DFT results

In the lab, Pb3MgNb2O9 (cubic perovskite, Pm-3m) shows a refractive index of 2.56 (at 633 nm, 298 K). At the r2SCAN, of the electrons alone, at long wavelengths level, Pb₃MgNb₂O₉ (space group C2/m) shows an index of refraction of 2.500 and an optical anisotropy Δn of 0.108. According to r2SCAN, of the electrons alone, K2TeSe2 (space group Immm) has an index of refraction of 2.694 and an optical anisotropy Δn of 1.573.